Calculated properties

Formula; Space group; System; Method; Result
Fe2PtAl3; P4/mmm; -; SOGGA; net magnetization 0.1 Bohr magnetons per atom
InGaB4As6; Cm, monoclinic; under uniaxial strain of -1% in the [001] direction; HSE06; "distance from As to its farthest first-shell neighbor 2.158 angstrom; mean ε_trans 0.236 %"